{"formula": "SnCuO2", "sg": "P4mm, tetragonal", "case": "nanosheet, 2-layer", "xc": "PBE+D3(BJ)", "cleavage energy [J/m²]": 0.4}
{"formula": "GeSiO4", "sg": "C2221", "case": "(110) surface, 15.2 Å film", "xc": "GGA-PBE", "electron affinity [eV]": 4.1}